First-principles data

Formula, Case, Functional, Remark, Calculated mean energy of the majority-spin Ga p level in the gap (above the valence band edge) [eV], Calculated bottom of the majority-spin Ga p level in the gap (above the valence band edge) [eV], Calculated top of the majority-spin Ga p level in the gap (above the valence band edge) [eV], Occupation of the majority-spin Ga-p level between the VBM and CBM [%], Share on Ga of the majority-spin Ga p level in the gap [%]
4H-SiC (P63mc) at a substitutional Ga doping level of 7.6×10²⁰/cm³ (1.56% of C lattice sites), "periodic array of neutral dopants, site beside 4 Si (hexagonal), at the undoped r2SCAN lattice, site symmetry 3m, no spin-orbit coupling", DFT-r2SCAN, "not checked against measurements; another form is close in energy, and other methods may prefer it", 0.80, 0.56, 1.05, 100, 29